[DFT-r2SCAN] tetragonal ordered ZrSn0.5Ge0.5O4 [I-42m, No. 121] (remark: doubtful: it includes the strain energy of another functional's geometry): E_mix (ref. Zr3GeO8 and Sn3GeO8, both I-42m) = 23.19 meV/atom